clean Cu(111), HfI4 adsorbed on a full inhibitor layer of butylphosphonic acid (bound by BuPO3H2 → PC4H10O3* + ½ H2; 5.4 per nm²), lateral cell area: 1.48 nm²; r2SCAN+rVV10 (remark: not checked against measurements); energy of molecular adsorption, with negative values meaning bound -0.38 eV
a-MoO$_{3}$ with 4.1 OH/nm² (Mo native oxide model), reaction O-[C4H12NSi]* + Ru(EtCp)2 → O-Ru(EtCp)* + [C4H12NSi]EtCp (Ru(EtCp)2 = bis(ethylcyclopentadienyl)ruthenium) at a full inhibitor layer of bis(dimethylamino)dimethylsilane (bound by SiMe2(NMe2)2 + H* → SiC4H12N* + C2H7N; 2.0 per nm²), less one molecule per cell,, lateral cell area: 1.46 nm²; rev-vdW-DF2//r2SCAN+rVV10 (remark: not checked against measurements; one patch of a glass that a learned potential made); ΔE, separated reactants → adsorbed products 1.64 eV; energy of the separated products relative to the separated reactants 2.69 eV
bare CoSi2(111), ending in a Si-Co-Si trilayer, HfCl4 adsorbed on a full inhibitor layer of butanethiol (bound by BuSH → C4H9S* + H*; 3.6 per nm²), 1.10 nm² cell; optB88-vdW//r2SCAN+rVV10 (remark: not checked against measurements); energy of molecular adsorption, with negative values meaning bound -0.56 eV
amorphous HfO$_{2}$ surface bearing 6.7 OH groups per nm², HfI4 adsorbed on a full inhibitor layer of bis(dimethylamino)dimethylsilane (bound by SiMe2(NMe2)2 + H* → SiC4H12N* + C2H7N; 1.7 per nm²), less one molecule per cell,, lateral cell area: 1.19 nm²; transition-state theory on r2SCAN+rVV10 (remark: not checked against measurements; one patch of a glass that a learned potential made; with estimated vibrations); log10(k$_{des}$/s⁻¹) for molecular desorption at 150 °C 2.9; log10(k$_{des}$/s⁻¹) for molecular desorption at 250 °C 6.0; log10(k$_{des}$/s⁻¹) for molecular desorption at 350 °C 8.0
amorphous Al2O3 with 7.2 OH per nm², reaction O-H* + Ru(acac)2(CO)2 → O-Ru(acac)(CO)2* + Hacac (Ru(acac)2(CO)2 = bis(acetylacetonato)dicarbonylruthenium), 2.22 nm² cell, gas at 10 Pa; transition-state theory on r2SCAN+rVV10 (remark: this method missed its lab check on sticking probabilities; one patch of a glass that a learned potential made; the slab has a lower form); log10(net TOF / s⁻¹) at 150 °C, without competing reactions -9.0; log10(net TOF / s⁻¹) at 250 °C, without competing reactions -6.9; log10(net TOF / s⁻¹) at 350 °C, without competing reactions -5.8; log10(net TOF / s⁻¹) at 450 °C, without competing reactions -5.2
(110) face of tungsten with a half monolayer of atomic oxygen adsorbed in threefold hollow positions (2×1 periodicity), reaction [C4H9S]* + MoCl5 → Cl* + [C4H9S]MoCl4 at a full inhibitor layer of butanethiol (bound by BuSH → C4H9S* + ½ H2; 5.3 per nm²), lateral cell area: 1.70 nm²; r2SCAN+rVV10 (remark: not checked against measurements; a higher saddle may lie on the way; an inhibitor lifts off the surface, over an unknown barrier; from a constrained structure, not a true saddle); transition-state level, with the zero of energy at the separated reactants 0.03 eV
wurtzite CoO(0001) with 5.7 bridging OH per nm² (a model of cobalt's native oxide), carrying the product of RuCp2 → C10H9Ru* + H* (by C-H scission, and then H2O leaves to the gas, taking the surface's OH with it), reaction Ru(C5H5)(C5H4)* + H2 → RuH(C5H4)* + CpH, 1.40 nm² supercell, gas pressure 10 Pa; transition-state theory on HSE06-D3(BJ)//r2SCAN+rVV10 (remark: not checked against measurements; the precursor's own reaction is doubtful); k$_{B}$ T² d ln k/dT for the reaction from the adsorbed state at 250 °C 1.96 eV; lg(k/s⁻¹) for the reaction starting from the adsorbed state, 250 °C -7.7; log10 of the backward rate constant (s⁻¹) at 250 °C 12.5; E$_{A}$ (Arrhenius) for volatile product desorption at 250 °C 1.04 eV; 250 °C desorption rate constant of the gaseous product, as log10(k/s⁻¹) 7.8; log10 of the reaction probability at 250 °C -25.1
clean NiAl (110) facet, reaction [C4H9S]* + HfCl4 → Cl* + [C4H9S]HfCl3 at a full inhibitor layer of butanethiol (bound by BuSH → C4H9S* + ½ H2; 6.5 per nm²), 0.92 nm² supercell, gas pressure 10 Pa; transition-state theory on optB88-vdW//r2SCAN+rVV10 (remark: not checked against measurements; the separated products may be too high; with estimated vibrations); 250 °C desorption rate constant of the gaseous product, as log10(k/s⁻¹) 11.4
Si0.5Ge0.5(100), with OH on each dimer's Si and H on its Ge, on alternate sides of the row, reaction O-H* + Ru(EtCp)2 → O-Ru(EtCp)* + EtCpH (Ru(EtCp)2 = bis(ethylcyclopentadienyl)ruthenium) at a full inhibitor layer of (dimethylamino)trimethylsilane (bound by SiMe3(NMe2) + H* → SiC3H9* + C2H7N; 3.3 per nm²), less one molecule per cell,, 1.22 nm² cell, gas at 10 Pa; transition-state theory on HSE06-D3(BJ)//r2SCAN+rVV10 (remark: not checked against measurements; one random arrangement of the alloy; with estimated vibrations); log10(net TOF / s⁻¹) at 150 °C, without competing reactions -21.6; log10(net TOF / s⁻¹) at 250 °C, without competing reactions -17.9; log10(net TOF / s⁻¹) at 350 °C, without competing reactions -15.3
NH$_{2}$/H-terminated Si(100)-(2×1) (one of each per dimer, all NH$_{2}$ on the same side of the dimer row), reaction N-H* + HfCl4 → N-HfCl3* + HCl at a full inhibitor layer of butanethiol (bound by BuSH + NH2* → C4H9S* + NH3; 3.4 per nm²), less one molecule per cell,, lateral cell area: 1.18 nm²; ωB97M-V//r2SCAN+rVV10 (remark: not checked against measurements); ΔE, separated reactants → adsorbed products -0.22 eV; energy of the separated products relative to the separated reactants 0.11 eV
bare cubic TaN(100), distorted, reaction [C2H5O]* + Hf(NMe2)4 → NMe2* + [C2H5O]Hf(NMe2)3 (Hf(NMe2)4 = tetrakis(dimethylamido)hafnium) at a full inhibitor layer of ethanol (bound by EtOH → C2H5O* + ½ H2; 7.8 per nm²), 1.54 nm² cell, gas at 10 Pa; transition-state theory on rev-vdW-DF2//r2SCAN+rVV10 (remark: not checked against measurements; a structure isn't fully relaxed; a surface atom is drawn up, over an unknown barrier; from a constrained structure, not a true saddle; its electronic state is in doubt; the ideal slab's distortion is peculiar to this cell; with estimated vibrations); k$_{B}$ T² d ln k/dT for the reaction from the adsorbed state at 250 °C 4.41 eV; lg(k/s⁻¹) for the reaction starting from the adsorbed state, 250 °C -36.0; log10 of the reaction probability at 250 °C -51.3
clean Pt(111), MoCl5 adsorbed on a full inhibitor layer of butanethiol (bound by BuSH → C4H9S* + ½ H2; 5.4 per nm²), less one molecule per cell,, lateral cell area: 1.67 nm²; optB88-vdW//r2SCAN+rVV10 (remark: not checked against measurements; the inhibitors move aside, over an unknown barrier); energy of molecular adsorption, with negative values meaning bound -1.49 eV
bare Ru(0001), reaction Hf(NMe2)4 → C8H23HfN4* + H* (by C-H scission; Hf(NMe2)4 = tetrakis(dimethylamido)hafnium) at a full inhibitor layer of 1,3-diisopropylimidazol-2-ylidene (bound by IiPr → C9H15N2* + ½ H2; 1.9 per nm²), 1.57 nm² cell; rev-vdW-DF2//r2SCAN+rVV10 (remark: not checked against measurements); transition-state level, with the zero of energy at the separated reactants 0.80 eV; energy barrier with respect to the adsorbed state 1.43 eV; ΔE$_{TS}$, inhibited minus uninhibited surface, each at its best site 3.63 eV
alpha-cristobalite SiO$_{2}$(101) with 4.9 surface hydroxyls per nm² present as single silanols, reaction O-H* + HfCp(NMe2)3 → O-Hf(NMe2)3* + CpH (with further changes of bonds; HfCp(NMe2)3 = (cyclopentadienyl)tris(dimethylamido)hafnium), lateral cell area: 1.63 nm²; r2SCAN+rVV10 (remark: not checked against measurements; other bonds change too); energy of the separated products relative to the separated reactants -2.06 eV
clean Mo(110), reaction CoCp2 → Co(C5H5)* + C5H5* (CoCp2 = bis(cyclopentadienyl)cobalt), 1.12 nm² supercell, gas pressure 10 Pa; transition-state theory on r2SCAN+rVV10 (remark: this method missed its lab check on sticking probabilities; crowded by its periodic images; from a constrained structure, not a true saddle; the adsorbed molecule has a nearly broken bond; with estimated vibrations); log10(net TOF / s⁻¹) at 150 °C, without competing reactions -4.9; log10(net TOF / s⁻¹) at 250 °C, without competing reactions -1.5; log10(net TOF / s⁻¹) at 350 °C, without competing reactions 0.9; log10(net TOF / s⁻¹) at 450 °C, without competing reactions 2.6
clean Rh(111), reaction Ru(EtCp)2 → Ru(EtCp)* + EtCp* (Ru(EtCp)2 = bis(ethylcyclopentadienyl)ruthenium) at a full inhibitor layer of aniline (bound by aniline → C6H6N* + ½ H2; 3.0 per nm²), lateral cell area: 0.99 nm²; rev-vdW-DF2//r2SCAN+rVV10 (remark: not checked against measurements; an unconfirmed saddle; crowded by its periodic images; its electronic state is in doubt; r2SCAN+rVV10's magnetism here may be an artefact; the inhibitors move aside, over an unknown barrier); energy barrier with respect to the adsorbed state 4.10 eV
wurtzite ZnO(0001) surface hydroxylated with 5.6 OH/nm² at bridging sites, reaction HfCl4 → HfCl3* + Cl* at a full inhibitor layer of butanethiol (bound by BuSH + OH* → C4H9S* + H2O; 5.5 per nm²), less one molecule per cell,, 1.44 nm² supercell, gas pressure 10 Pa; transition-state theory on optB88-vdW//r2SCAN+rVV10 (remark: not checked against measurements; from a constrained structure, not a true saddle; the polar slab has an unscreened field; the top may be a constrained point on the way into the layer; the top of the way in, as none of the reaction's own was located; with estimated vibrations); lg(k/s⁻¹) for the reaction starting from the adsorbed state, 250 °C 2.2
β-Si$_{3}$N$_{4}$(0001) with Cl and NH coverages of 6.0 and 6.0 nm⁻², reaction N-H* + HfCp(NMe2)3 → N-Hf(C5H5)(NMe2)2* + HNMe2 (HfCp(NMe2)3 = (cyclopentadienyl)tris(dimethylamido)hafnium), 1.50 nm² supercell, gas pressure 10 Pa; transition-state theory on optB88-vdW//r2SCAN+rVV10 (remark: r2SCAN+rVV10 missed its lab check on sticking probabilities; a higher saddle may lie on the way; an unconfirmed saddle; an upper limit; the final products' energy is unknown; the product isn't quite the equation's; with estimated vibrations); log10(net TOF / s⁻¹) at 150 °C, without competing reactions -37.9; log10(net TOF / s⁻¹) at 250 °C, without competing reactions -31.9; log10(net TOF / s⁻¹) at 350 °C, without competing reactions -27.8; log10(net TOF / s⁻¹) at 450 °C, without competing reactions -24.8
AlN(0001), with NH2 on three in four of the top Al atoms and NH3 on the rest, carrying the product of Ru(chd)(CO)3 → Ru(chd)(CO)2* + CO, reaction Ru(chd)(CO)2* + H2 → Ru(chd)(CO)(H2)* + CO (with further changes of bonds), 1.00 nm² cell; r2SCAN+rVV10 (remark: not checked against measurements; a higher saddle may lie on the way; other bonds change too; the ligand could probably leave far faster unaided; the polar slab has an unscreened field; the reference surface relaxed to a lower form; the saddle may be that of another motion; the surface rearranged as it relaxed); max ΔE‡ from a minimum on the path 2.64 eV
bare tetragonal W$_{2}$N(001), β-Mo$_{2}$N-type, reaction Ru(tmm)(CO)3 → C7H5O3Ru* + H* (by C-H scission, on the surface's metal atoms; Ru(tmm)(CO)3 = tricarbonyl(trimethylenemethane)ruthenium), lateral cell area: 1.46 nm²; r2SCAN+rVV10 (remark: not checked against measurements; its electronic state is in doubt; the slab has a lower form); E(adsorbed products) − E(separated reactants), with the surface annealed -5.61 eV
clean TiN (100) facet, reaction Ru(tmm)(CO)3 → Ru(tmm)(CO)2* + CO* (Ru(tmm)(CO)3 = tricarbonyl(trimethylenemethane)ruthenium) at a full inhibitor layer of 1-octanethiol (bound by OctSH → C8H17S* + ½ H2; 5.6 per nm²), lateral cell area: 1.78 nm²; rev-vdW-DF2//r2SCAN+rVV10 (remark: not checked against measurements; from a constrained structure, not a true saddle); transition-state level, with the zero of energy at the separated reactants 6.68 eV; energy barrier with respect to the adsorbed state 6.93 eV; ΔE$_{TS}$, inhibited minus uninhibited surface, each at its best site 6.98 eV
a-WO$_{3}$ surface (4.1 OH nm⁻²) representing the native oxide of tungsten, reaction Hf(NMe2)4 → HfC8H24N4(H2)* (in which the surface's O-H bond parts, with what it took from the surface in brackets; Hf(NMe2)4 = tetrakis(dimethylamido)hafnium) at a full inhibitor layer of butylphosphonic acid (bound by BuPO3H2 + OH* → PC4H10O3* + H2O; 1.4 per nm²), lateral cell area: 1.46 nm²; HSE06-D3(BJ)//r2SCAN+rVV10 (remark: not checked against measurements; one patch of a glass that a learned potential made); ΔE, separated reactants → adsorbed products -3.45 eV
hydroxylated m-ZrO$_{2}$(-111) with 4.5 bridging OH/nm², reaction [C4H10O3P]H* + Hf(NMe2)4 → [C4H10O3P]Hf(NMe2)3* + HNMe2 (Hf(NMe2)4 = tetrakis(dimethylamido)hafnium) at a full inhibitor layer of butylphosphonic acid (bound by BuPO3H2 + OH* → PC4H10O3* + H2O; 4.5 per nm²), less one molecule per cell,, 1.33 nm² supercell, gas pressure 10 Pa; transition-state theory on HSE06-D3(BJ)//r2SCAN+rVV10 (remark: not checked against measurements; a chelated product may be lower; the reference layer relaxed to a lower form; the top may be a constrained point on the way into the layer; with estimated vibrations); log10 of the backward rate constant (s⁻¹) at 250 °C 1.6
bare WC(0001), ending in W, reaction Hf(NEtMe)4 → C12H31HfN4* + H* (by C-H scission; Hf(NEtMe)4 = tetrakis(ethylmethylamido)hafnium), 0.88 nm² cell; rev-vdW-DF2//r2SCAN+rVV10 (remark: r2SCAN+rVV10 missed its lab check on barriers; crowded by its periodic images); transition-state level, with the zero of energy at the separated reactants -3.16 eV
bare Ru(0001) versus hydroxylated rutile SnO2(110), with 4.7 terminal OH and 4.7 bridging OH per nm², initial uptake of tricarbonyl(2,3-dimethylbutadiene)ruthenium with no inhibitor, precursor pressure at the surface 10 Pa; transition-state theory on r2SCAN+rVV10 (no better than guessing on published processes) (remark: this method missed its lab check on sticking probabilities; first steps on ideal surfaces, not a film's selectivity; the limits are for a further step that takes 1 s or no time; this approach missed its lab check on selectivity; uptake on Ru(0001) may be too high); lower limit of log10 of the uptake-rate ratio Ru(0001)/SnO$_{2}$ at 150 °C 12.6; lower limit of log10 of the uptake-rate ratio Ru(0001)/SnO$_{2}$ at 250 °C 11.3; lower limit of log10 of the uptake-rate ratio Ru(0001)/SnO$_{2}$ at 350 °C 10.4; upper limit of the common logarithm of the uptake rate on Ru(0001) divided by that on SnO$_{2}$, 150 °C 14.8; upper limit of the common logarithm of the uptake rate on Ru(0001) divided by that on SnO$_{2}$, 250 °C 12.9; upper limit of the common logarithm of the uptake rate on Ru(0001) divided by that on SnO$_{2}$, 350 °C 11.5
amorphous TiO$_{2}$ surface bearing 4.1 OH groups per nm², Mo(C6H6)2 adsorbed, 1.46 nm² supercell, gas pressure 10 Pa; transition-state theory on optB88-vdW//r2SCAN+rVV10 (remark: not checked against measurements; a structure isn't fully relaxed; an electron probably moves on adsorption; one patch of a glass that a learned potential made; the adsorbed molecule is an ion); log10(θ) at adsorption-desorption equilibrium for the intact molecule, 250 °C, reactions ignored 0.0
amorphous InGaZnO4 with 6.9 OH per nm², reaction Hf(OtBu)4 → Hf(OtBu)3* + OtBu* (with one of the surface's OH pulled off it and onto the Hf in the product's settled form; Hf(OtBu)4 = tetrakis(tert-butoxo)hafnium), 2.33 nm² cell, gas at 10 Pa; transition-state theory on r2SCAN+rVV10 (remark: this method missed its lab check on sticking probabilities; a lower path may exist; includes a rearrangement of the surface; one patch of a glass that a learned potential made; the adsorbed molecule has a nearly broken bond; the slab has a lower form; with estimated vibrations); log10 of the forward prefactor in s⁻¹ at 250 °C, with the adsorbed state as the initial state 11.7; lg(k/s⁻¹) for the reaction starting from the adsorbed state, 250 °C -3.3
bare NiSi(010) slab cut from the Pnma cell with b as its shortest edge, reaction MoO2Cl2 → MoOCl2* + O* at a full inhibitor layer of aniline (bound by aniline → C6H6N* + H*; 2.7 per nm²), 1.13 nm² supercell, gas pressure 10 Pa; transition-state theory on rev-vdW-DF2//r2SCAN+rVV10 (remark: not checked against measurements; the slab has a lower form; with estimated vibrations); k$_{B}$ T² d ln k/dT for the reaction from the adsorbed state at 400 °C 1.12 eV; lg(k/s⁻¹) for the reaction starting from the adsorbed state, 400 °C 4.8; log10 of the backward rate constant (s⁻¹) at 400 °C 10.4; base-10 logarithm of the per-site forward rate in s⁻¹ at 400 °C, assuming no reverse reaction 4.1